| crystal | space group | functional | remark | N(E) within ~0.2 eV of EF [states/eV per atom] | spin polarization near the Fermi level [%] |
|---|---|---|---|---|---|
| monoclinic Pd7Ni3 | C2/m, monoclinic | r²SCAN | doubtful | 1.100 | -69.95 |